Formula  Symmetry  System  Theory  Remark  Result
Ta(110) surface, no adsorbates or surface termination groups  -  reaction InMe3 → InMe2* + Me* (dissociative adsorption), slab model with a 1.23 nm² lateral cell  r2SCAN+rVV10  not checked against measurements  pre-reaction adsorption energy, negative when bound -2.56 eV; energy of the product relative to the separated reactants -3.60 eV; reaction energy at the most stable site found, from separated reactants to product -3.75 eV
reaction CH3CH2I* → CH2CH2I* + H* on Mo(110) with 1.1 toluene per nm² preadsorbed  -  slab area 1.75 × 10⁻¹⁴ cm² per cell  harmonic transition-state theory on r2SCAN+rVV10//rev-vdW-DF2  the same calculation in rev-vdW-DF2 missed its lab check on clean surfaces' barriers; an adsorbed state may be short-lived; the path may rise further; only an estimate, as no saddle converged; further bonds break past the saddle  log₁₀(k_−1/s⁻¹), reverse step, per site with θ = 1 for each reacting adsorbate, T = 300 °C 12.0
bare Ag(111)  -  ordered monolayer of the phosphonic acid C10H6F17O3P (R-PO(OH)2 → RPO3* + H2, R = 1H,1H,2H,2H-perfluorodecyl), 2.32 molecules per nm², 1 per cell  optB88-vdW on rev-vdW-DF2 geometries  not checked against measurements; noisy by about 0.05 eV  WF of the uncoated surface 4.78 eV
germanium (Ge)  -  defect pair of antimony on a lattice site and arsenic on a lattice site, charge-state-specific ground-state geometry  HSE06  -  lowest eigenvalue of the elastic dipole tensor in charge state 0 (positive for lattice expansion) 4.0 eV; intermediate principal elastic dipole component, charge 0 (sign convention: positive = expansive) 4.0 eV; maximum eigenvalue of the elastic dipole tensor Pij for q = 0 (positive = expansive) 10.0 eV
silicon carbide (SiC)  #216  Na interstitial at the C-core Lomer dislocation, Burgers vector 1/2⟨110⟩, line along ⟨110⟩, glide plane (001), core structure: 5/7 ring, one defect per 12.3 Å of line  r2SCAN  the crystal between the cell's cores is strongly sheared  shortest interatomic distance to Na at the core in charge state +1 2.22 angstrom; Loewdin partial charge of the sodium atom at the dislocation core, for overall defect charge +1 0.80 e; lowest-energy site to core center distance (q = +1) 0.9 angstrom; excess Voronoi volume of its most stable site in the clean dislocation core, for charge state +1 1.1 %
P_Ru defect 4.4 Å below the Ru(10-11) surface  -  -  BEEF-vdW on rescaled rev-vdW-DF2 geometries  the same calculation in rev-vdW-DF2 missed its lab check on pure metals  substitution energy of P for Ru (P referenced to gas-phase PH3 minus 3/2 H2, Ru to solid Ru) 0.30 eV
amorphous HfO2 on amorphous SiO2  -  O vacancy with added 2 H (charge +4; 0.3 Å into the amorphous HfO2 from the interface; nearest its centre are H at 2.2 Å, O at 2.3 Å and O at 2.3 Å) in a stack  PBEsol on HSE06 geometries  atoms' shifts narrowly missed their lab check; one small model of the interface; includes a wider rearrangement of the stack; an unsure alignment; the passivant doesn't stay bonded at the defect  initial-state O 1s core-level shift (CLS) in binding energy due to the defect for a single atom at 2.3 Å from its centre (lower in value of 2 inequivalent sites there) 0.42 eV; change in O 1s binding energy on introducing the defect (initial-state model, single atom, higher in value of 2 kinds of site 2.3 Å from the defect centre) 1.57 eV; defect-induced initial-state O 1s core-level shift for one atom 2.6 Å from the defect center 0.72 eV; defect-induced initial-state O 1s core-level shift for one atom 2.7 Å from the defect center 3.32 eV; defect-induced initial-state Si 2p core-level shift for one atom 2.7 Å from the defect center 2.06 eV; defect-induced initial-state Hf 4f core-level shift for one atom 2.9 Å from the defect center 0.95 eV
AlSb (F-43m) with Si replacing 1.56% of the Sb atoms (2.7×10²⁰ cm⁻³)  -  periodic dopant array, charge state q = 0, cell fixed to the undoped r2SCAN+rVV10 lattice, no SOC  r2SCAN  not checked against measurements  carrier group velocity at the Fermi surface divided by that of the pristine host band, corrected for the array's zone folding 0.99; band-unfolding weight on the Fermi surface 98 %; Si band character at EF 1.5 %; contribution of the replaced host atom to the band at the Fermi surface before doping 1.4 %